Simulation summary

r2SCAN meta-GGA gives Pd₈Ni₃Pt in P1, No. 1 (uniaxial [100] strain of -0.8%) a magnetic moment of 0.5 μB/atom.

DFT (PBEsol) gives YFeB in P4/nmm, No. 129 a magnetic moment of 0.2 μB/atom.

DFT (PBEsol) predicts that U₄Ir₄TlIn in P4/m, No. 83 (+2.25% biaxial (001) strain at constant perpendicular cell length) has a magnetic moment of 0.4 μB/atom.

DFT (PBEsol) predicts that Nb₅Mn₄Co in P4/mmm, No. 123 has a magnetic moment of 0.2 μB/atom.

HSE06+D3 predicts that C₄H₁₂Br₄FeP in F4̄3m, No. 216 has a magnetic moment of 0.2 μB/atom.

BEEF-vdW gives RuAlO₄ in P2₁/c, No. 14 a magnetic moment of 0.1 μB/atom.

HSE06 hybrid DFT predicts that MgMn3Te4 in P-43m (remark: not the ground state) has a magnetic moment of 1.9 μB/atom.

DFT (PBEsol) predicts that TiWMoCo in Imm2, No. 44 has a magnetic moment of 0.2 μB/atom.

TM predicts that Pt₂CoNi₉ in P4/mmm, No. 123 has a magnetic moment of 0.7 μB/atom.

r2SCAN meta-GGA predicts that FeCoNi₃ in R3m, No. 160 (4 GPa) has a magnetic moment of 1.3 μB/atom.

r2SCAN+rVV10 gives MnPdPtO6 in P-31c (spins alternating (0001) planes) a magnetic moment of 0.0 μB/atom.

TASK gives AcCuF6 in R-3m (remark: not the ground state) a magnetic moment of 0.3 μB/atom.

HSE06 hybrid DFT predicts that ReFeRhGe in F4̄3m, No. 216 has a magnetic moment of 1.0 μB/atom.

r2SCANh gives BiGa2FeO6 in R3 (remark: not the ground state) a magnetic moment of 0.5 μB/atom.

HSE06 hybrid DFT predicts that Mn₄Co₂PdNi in Amm2, No. 38 (remark: doubtful: the cells may differ in a second way, such as a distortion that only some of them made, so their differences needn't come from the stated change) has a magnetic moment of 2.4 μB/atom.

r2SCAN meta-GGA predicts that ZrNb₂CrC₄ in R3m, No. 160 has a magnetic moment of 0.3 μB/atom.

HSE06 hybrid DFT predicts that NiGaF₆ in R3̄, No. 148 (in the ferromagnetic phase) has a magnetic moment of 0.1 μB/atom.

r2SCAN+rVV10 gives MnRuI6 in C2/m a magnetic moment of 0.8 μB/atom.

HSE06 hybrid DFT gives UIr₂Ge₂ in I4/mmm, No. 139 (ε_biax = +2% in the (001) plane) (remark: not the ground state) a magnetic moment of 0.6 μB/atom.

r2SCAN meta-GGA gives ZnMn₂SnO₆ in R3, No. 146 (magnetic moments reversed on every other (0001) plane) a magnetic moment of 0.2 μB/atom.

r2SCAN meta-GGA gives Co₂In₃Ni₂ in R3m, No. 160 a magnetic moment of 0.6 μB/atom.

HSE03 gives PuCd3 in Pm-3m (remark: not the ground state) a magnetic moment of 0.0 μB/atom.

r2SCAN-L predicts that CoMn in P3m1, No. 156 (ε_biax = -2.4% in the (101̄0) plane) has a magnetic moment of 0.7 μB/atom.

DFT (PBEsol) gives DyPo in R3̄m, No. 166 a magnetic moment of 0.0 μB/atom.

vdW-DF2 predicts that KPrS₂ in R3̄m, No. 166 (ε_biax = +1.6% in the (0001) plane) has a magnetic moment of 0.5 μB/atom.

PBEsol+SOC gives MoCoFe₂ in P4/mmm, No. 123 a magnetic moment of 0.2 μB/atom.

r2SCAN meta-GGA predicts that Pt₄CoAl₅ in P4/mmm, No. 123 (sheared by +1.5% between the [001] and [100] axes) has a magnetic moment of 0.1 μB/atom.

r2SCAN meta-GGA gives Cr₂FeGaN in P4/mmm, No. 123 a magnetic moment of 1.5 μB/atom.

DFT (PBEsol) predicts that TaTi₂ in Fd3̄m, No. 227 has a magnetic moment of 0.5 μB/atom.

DFT (PBEsol) gives Fe₂CuAlC in P4/mmm, No. 123 a magnetic moment of 0.2 μB/atom.

r2SCAN meta-GGA predicts that PdCo2PtGe2 in Amm2 (at 4.5 GPa) has a magnetic moment of 0.0 μB/atom.

r2SCAN-L gives Pu2Pd2In in P4/mbm (remark: not the ground state) a magnetic moment of 2.1 μB/atom.